{"compound": "NbRb3Se3Te", "space_group": "R3m, No. 160", "method": "vdW-DF3-opt2", "enthalpy of formation [eV per atom]": -1.04}
{"compound": "PbLa2SnO6 (lead lanthanum tin oxide)", "space_group": "R3, No. 146", "method": "PBEsol+D3(BJ)", "remark": "doubtful: it includes the strain energy of another functional's geometry", "enthalpy of formation [eV per atom]": -2.53}
{"compound": "PbMn2I6 (lead manganese iodide)", "space_group": "C2/m, No. 12", "method": "rVV10", "enthalpy of formation [eV per atom]": -0.79}
{"compound": "ordered Hf0.5Zr0.5B2", "space_group": "Immm, No. 71", "method": "MACE-MPA-0 (machine-learned potential)", "enthalpy of formation [eV per atom]": -1.01}
{"compound": "ordered La2Se1.5S1.5", "space_group": "Pmc2_1, No. 26", "method": "hybrid DFT (HSE06)", "enthalpy of formation [eV per atom]": -2.36}
{"compound": "Sc4SSe3Te2", "space_group": "R3m, No. 160", "method": "r²SCAN+D3(BJ)", "enthalpy of formation [eV per atom]": -1.79}
{"compound": "PdPtAuCu2 intermetallic", "space_group": "Cm, No. 8", "method": "hybrid DFT (HSE06)", "enthalpy of formation [eV per atom]": -0.14}
{"compound": "AgCuAl2Te4 (silver copper aluminum telluride)", "space_group": "I-42m, No. 121", "method": "hybrid DFT (HSE06)", "enthalpy of formation [eV per atom]": -0.48}